First-principles data

Task: estimate the BEEF-vdW result for HfAl$_2$N$_2$ [R$\bar{3}$m, no. 166].
Answer: calculated band gap 0.00 eV

Task: estimate the DFT (LDA) result for Rb2KAu3Sb2 [R-3m] (at 2 GPa).
Answer: calculated band gap 1.00 eV

Task: estimate the DFT (LDA) result for Al$_2$GaInO$_6$ [R$\bar{3}$, no. 148] (-0.5% uniaxial strain along [0001]).
Answer: calculated band gap 3.12 eV

Task: estimate the r2SCAN+rVV10 result for Ba$_4$SiGeS$_4$Se$_4$ [Pm, no. 6].
Answer: calculated band gap 2.55 eV